With HSE06+D3(BJ), we obtain for C5H10N2O5 (space group C2/c) (pressure: 1 GPa) a calculated band gap Eg of 6.3 eV.
With DFT-HSE06, we obtain for AgFe2SbTe4 (space group Aem2) (+1.2% biaxial strain in the (001) plane) (remark: doubtful) a calculated band gap Eg of 0.2 eV.
With PBEsol+DMFT, we obtain for Al3Mo2Cu (space group P4/mmm) (+2% biaxial strain in the (001) plane) a calculated band gap Eg of 0.0 eV.
With DFT-PBEsol, we obtain for Pt2S4TaTe2 (space group C2/m) (under biaxial strain of +3% in the (001) plane) a calculated band gap Eg of 0.0 eV.
Calculations on C4H10N2O4 (space group Pccn) (under biaxial strain of +2% in the (010) plane) with HISS yield a calculated band gap Eg of 7.9 eV.
Calculations on PdSeSi (space group Pca21) with DFT-HSE06 yield a calculated band gap Eg of 0.4 eV.
Calculations on CaLi4Sb2 (space group R-3m) with DFT-HSE06 yield a calculated band gap Eg of 1.2 eV.
Calculations on HfSi6CGe6 (space group Cm) with DFT-HSE06 (remark: doubtful) yield a calculated band gap Eg of 0.3 eV.
With HSE06+D3(BJ), we obtain for C9H5N (space group P-1) (pressure: 4 GPa) a calculated band gap Eg of 3.7 eV.
Calculations on Al2CaO5Sr (space group Cm) with sX-LDA yield a calculated band gap Eg of 4.6 eV.
With revTPSS, we obtain for double perovskite Ca2LaNbO6 ([001] axis strained by +1%, remaining dimensions unchanged) a calculated band gap Eg of 3.4 eV.
Calculations on MgCdHg2S4 (space group Pmm2) (on the lattice of MgCdHg2Se4) with B3LYP yield a calculated band gap Eg of 1.6 eV.
With DFT-HSE06, we obtain for Hf2TaB6 (space group P6/mmm) a calculated band gap Eg of 0.0 eV.
Calculations on Al2C2NbZr3 (space group P3m1) (under biaxial strain of +2% in the (0001) plane) with DFT-HSE06 yield a calculated band gap Eg of 0.0 eV.
With DFT-PBEsol, we obtain for O8PSbSc2 (space group Cmmm) a calculated band gap Eg of 1.0 eV.
Calculations on AuPdTi (space group I4mm) (-1% uniaxial strain parallel to [110]) with SOGGA yield a calculated band gap Eg of 0.0 eV.
With SOGGA, we obtain for Au4Ca5Mg (space group P4/mmm) (-1.2% uniaxial strain parallel to [001]) a calculated band gap Eg of 0.0 eV.
Calculations on Ti3MoAlCo (space group Amm2) with PBEsol+DMFT yield a calculated band gap Eg of 0.0 eV.
Calculations on S3V (space group Cmcm) (lattice parameters set to NbS3 values) with HSE06+D3(BJ) yield a calculated band gap Eg of 0.9 eV.
With DFT-r2SCAN, we obtain for O5SeSn2 (space group P-421c) (lattice parameters set to Sn2SO5 values) a calculated band gap Eg of 3.0 eV.
Calculations on Ba2Bi2O5 (space group P21/c) with DFT-HSE06 yield a calculated band gap Eg of 2.9 eV.
With DFT (LDA), we obtain for Co2NbPt (space group Fm-3m) a calculated band gap Eg of 0.0 eV.
With HSEsol, we obtain for TiMoTaC3 (space group P3m1) (-1% uniaxial strain along [0001]) a calculated band gap Eg of 0.0 eV.
Calculations on MoSi3Ti4 (space group Cmmm) (pressure: 2 GPa) with LAK yield a calculated band gap Eg of 0.0 eV.
With HSE06+D3, we obtain for CH3N3O2S (space group P-1) a calculated band gap Eg of 5.7 eV.
With r2SCANh, we obtain for double perovskite Ba2MgO6U (under biaxial strain of +2% in the (111) plane) a calculated band gap Eg of 3.3 eV.
Calculations on Al4GaZn3 (space group R-3m) with DFT-PBEsol yield a calculated band gap Eg of 0.0 eV.
With r2SCAN0, we obtain for C5FeSe5 (space group C2/c) a calculated band gap Eg of 3.1 eV.
With PBEsol+DMFT, we obtain for AsGaNi5 (space group P4/mmm) (lattice parameters set to Ni5MgAs values) a calculated band gap Eg of 0.0 eV.
Calculations on AuKPRb (space group P21/m) with DFT-r2SCAN yield a calculated band gap Eg of 1.1 eV.
With DFT-HSE06, we obtain for AgCu2S8Sn3 (space group R-3m) (lattice parameters set to Ti3Cu2AgS8 values) a calculated band gap Eg of 0.0 eV.
With DFT-HSE06, we obtain for CZTS (space group Fmm2) a calculated band gap Eg of 1.2 eV.